Calculated properties

With r2SCAN, we obtain for Li3NbO4 (I4/mmm) (+0.75% biaxial strain in the (110) plane) a lattice constant a of 4.114 Å, a lattice constant c of 8.517 Å, a density of 4.095 g/cm³, a mean distance to the nearest neighbour of 2.005 Å, a shortest distance from O to its first shell of neighbours of 1.911 Å and a longest distance from O to its first shell of neighbours of 2.348 Å. Measurements on unstrained YSF (hexagonal β, P63/mmc) find a density of 3.93 g/cm³ (293 K, directly measured, not X-ray, direct density measurement). Calculations on YSF (Pnma) (-1% biaxial strain in the (001) plane) with r2SCAN yield a lattice constant a of 11.33 Å, a lattice constant b of 3.981 Å, a lattice constant c of 5.369 Å, a density of 3.837 g/cm³, a mean distance to the nearest neighbour of 2.413 Å and a shortest distance from S to its first shell of neighbours of 2.705 Å. Calculations on Ca$_2$BiSb$_2$ (Immm) (+2.4% (100) biaxial strain) with r2SCAN yield a lattice constant a of 4.271 Å, a lattice constant b of 7.948 Å, a lattice constant c of 9.209 Å, a density of 5.658 g/cm³, a mean distance to the nearest neighbour of 3.246 Å and a shortest distance from Sb to its first shell of neighbours of 3.168 Å. Calculations on Si$_4$C$_3$Ge (P$\bar{4}$3m) (pressurized to 16 GPa) with r2SCAN yield a lattice constant a of 4.533 Å, a density of 3.939 g/cm³, a mean distance to the nearest neighbour of 1.939 Å, a shortest distance from C to its first shell of neighbours of 1.909 Å, a longest distance from C to its first shell of neighbours of 1.909 Å and a change in volume of -7.924 %. With HSE06, we obtain for Ag2CdSiSSe3 (Cm) (+2% biaxial strain in the (001) plane) a lattice constant a of 8.268 Å, a lattice constant b of 8.377 Å, a lattice constant c of 7.137 Å, a density of 5.121 g/cm³, a mean distance to the nearest neighbour of 2.365 Å and a shortest distance from Ag to its first shell of neighbours of 2.548 Å. With r2SCAN, we obtain for InGaAl2O6 (R-3) a lattice constant a of 5.081 Å, a lattice constant c of 14.09 Å, a density of 5.290 g/cm³, a mean distance to the nearest neighbour of 1.900 Å, a shortest distance from Al to its first shell of neighbours of 1.856 Å and a longest distance from Al to its first shell of neighbours of 2.037 Å. With r2SCAN, we obtain for Ni$_2$CuAl (I4/mmm) (-0.5% (001) biaxial strain) a lattice constant a of 3.715 Å, a lattice constant c of 6.504 Å, a density of 7.693 g/cm³, a mean distance to the nearest neighbour of 2.469 Å, a shortest distance from Al to its first shell of neighbours of 2.469 Å and a longest distance from Al to its first shell of neighbours of 2.627 Å. With r2SCAN, we obtain for InGa2P2As (I-4m2) (+2.4% biaxial strain in the (001) plane) a lattice constant a of 4.100 Å, a lattice constant c of 16.70 Å, a density of 4.627 g/cm³, a mean distance to the nearest neighbour of 2.447 Å, a shortest distance from As to its first shell of neighbours of 2.474 Å and a longest distance from As to its first shell of neighbours of 2.474 Å. Calculations on Ti3Te2 (I4/mmm) with r2SCAN+D3(BJ) yield a lattice constant a of 3.498 Å, a lattice constant c of 17.58 Å, a density of 6.160 g/cm³, a mean distance to the nearest neighbour of 2.797 Å and a mean distance from Te to its 5 nearest neighbours of 2.797 Å. Calculations on TiAu$_4$Zn$_3$ (P4/mmm) with r2SCAN yield a lattice constant a of 4.474 Å, a lattice constant c of 6.397 Å, a density of 13.38 g/cm³ and a mean distance to the nearest neighbour of 2.749 Å. With r2SCAN, we obtain for Sc$_2$InS (R$\bar{3}$m) a lattice constant a of 3.573 Å, a lattice constant c of 22.66 Å, a density of 4.707 g/cm³ and a mean distance to the nearest neighbour of 2.679 Å. Calculations on V3Mo3Ge2 (R32) with r2SCAN yield a lattice constant a of 6.833 Å, a lattice constant c of 8.354 Å, a density of 8.640 g/cm³ and a mean distance to the nearest neighbour of 2.475 Å. With r2SCAN, we obtain for Pb$_2$CdSnSe$_4$ (P2/m) a lattice constant a of 7.349 Å, a lattice constant b of 4.250 Å, a lattice constant c of 7.393 Å, a density of 7.332 g/cm³, a mean distance to the nearest neighbour of 2.959 Å and a β of the conventional cell of 109.5 °. With r2SCAN, we obtain for YAgSeS (P3m1) (+1% (0001) biaxial strain) a lattice constant a of 4.145 Å, a lattice constant c of 20.21 Å, a density of 5.101 g/cm³, a mean distance to the nearest neighbour of 2.640 Å, a shortest distance from Se to its first shell of neighbours of 2.575 Å and a longest distance from Se to its first shell of neighbours of 2.914 Å. With r2SCAN, we obtain for In$_4$NAs$_3$ (P3m1) (pressurized to 4.5 GPa) a lattice constant a of 4.036 Å, a lattice constant c of 13.37 Å, a density of 6.147 g/cm³, a mean distance to the nearest neighbour of 2.419 Å, a shortest distance from In to its first shell of neighbours of 2.143 Å and a longest distance from In to its first shell of neighbours of 2.594 Å. With r2SCAN, we obtain for ordered In$_{1.5}$Ga$_{0.5}$S$_{1.5}$Se$_{1.5}$ (R3) a lattice constant a of 6.660 Å, a lattice constant c of 17.94 Å, a density of 5.403 g/cm³, a mean distance to the nearest neighbour of 2.567 Å, a shortest distance from Se to its first shell of neighbours of 2.646 Å and a longest distance from Se to its first shell of neighbours of 2.819 Å.